Calculated properties

- Sr2AlNbO6 (#123), uniaxial strain ε = +0.75% along [100]: DFT-PBE reciprocal of the direction-averaged inverse hole effective mass 1.253 m_e, ΔE vs. the undeformed cell 0.642 meV atom⁻¹, uniaxial normal stress (compression negative) 2.207 GPa
- NbVO5 (#8), -3.6% biaxial strain parallel to (001): DFT-PBE (remark: doubtful) reciprocal of the direction-averaged inverse hole effective mass 1.873 m_e
- Sc2GeSiO7 (#8), +1.6% biaxial strain parallel to (001), zero out-of-plane strain: DFT-PBEsol (remark: doubtful) reciprocal of the direction-averaged inverse hole effective mass 2.849 m_e
- Sc2HfO5 (Cmc21), -3.6% uniaxial strain along [100], other dimensions held: WC (remark: doubtful) reciprocal of the direction-averaged inverse hole effective mass 1.196 m_e
- Sc3Al2N5 (#166): DFT-PBE reciprocal of the direction-averaged inverse hole effective mass 0.420 m_e
- Hf2ZrS5Se (#156): PBE+D3(BJ) reciprocal of the direction-averaged inverse hole effective mass 0.306 m_e
- Cd2Zn3S4Se (R3m), -1.2% biaxial strain in the (0001) plane: DFT-PBEsol reciprocal of the direction-averaged inverse hole effective mass 0.334 m_e, ΔE vs. the undeformed cell 2.627 meV atom⁻¹, average in-plane stress (tensile positive) -1.425 GPa
- PbMg3S4 (R3m): BLYP (remark: doubtful) reciprocal of the direction-averaged inverse hole effective mass 2.369 m_e
- CaZnMnO4 (#107): DFT-PBEsol reciprocal of the direction-averaged inverse hole effective mass 2.147 m_e, max. atomic spin moment m_s 2.480 μ_B
- BeZnS2 (#160), +3% biaxial strain parallel to (0001): PBE+U reciprocal of the direction-averaged inverse hole effective mass 0.558 m_e, ΔE vs. the undeformed cell 14.68 meV atom⁻¹, average in-plane stress (tensile positive) 4.512 GPa
- BaCaTi2O6 (Imm2): DFT-PBEsol (remark: doubtful) reciprocal of the direction-averaged inverse hole effective mass 1.363 m_e
- LuNbN2F2 (#115): DFT-PBE (remark: doubtful) reciprocal of the direction-averaged inverse hole effective mass 0.843 m_e
- cubic BaTiO3 (#221): PW91+U (remark: doubtful) reciprocal of the direction-averaged inverse hole effective mass 1.151 m_e
- K3Sb (P63/mmc): DFT-r2SCAN (remark: doubtful) reciprocal of the direction-averaged inverse hole effective mass 1.499 m_e
- AlB5N6 (#155), uniaxial strain ε = +1.6% along [11-20]: GFN1-xTB (tight binding) (remark: doubtful: it relaxed to a cell whose proportions differ from the given one's by over 8%) reciprocal of the direction-averaged inverse hole effective mass 2.322 m_e, ΔE vs. the undeformed cell 2.114 meV atom⁻¹, uniaxial normal stress (compression negative) 12.24 GPa
- GeSi9 (#160), +1.5% biaxial strain parallel to (0001): DFT-PBEsol reciprocal of the direction-averaged inverse hole effective mass 0.209 m_e